Simulation summary

monoclinic CrFe3As3 [P2_1/m] / r²SCAN+rVV10 / density: 7.13 g/cm³ / energy above competing phases: 64 meV/atom / cohesive energy: 4.09 eV/atom / states at Fermi level: 0.44 per eV per atom
Al7O2F17 [C2/c] / GW (G₀W₀@r²SCAN) / calculated band gap: 9.50 eV
tetragonal Sc3TiO2N2 [P4/mmm], no spin / r2SCAN / density: 4.71 g/cm³ / cohesive energy: 6.61 eV/atom / states at Fermi level: 0.374 per eV per atom
tetragonal RuIrSn6 [I4_122] / r2SCAN / energy of formation: -0.12 eV per atom
cubic MgAuBi [F-43m] / r²SCAN+rVV10 / bulk modulus: 73 GPa
trigonal BaMnFe4O8 [P-31m] / HSE06 (remark: the magnetic order is undecided) / largest atomic moment: 4.28 μB / magnetisation: 0.32 T / lead of parallel spins over the best other order: -298 meV per magnetic atom
triclinic GeSb2Se5 [P-1] / HSE06+D3 / calculated least direct gap: 1.67 eV / density: 5.74 g/cm³
orthorhombic Cr2Ge [Pmmn] / r2SCAN / calculated band gap: 0.00 eV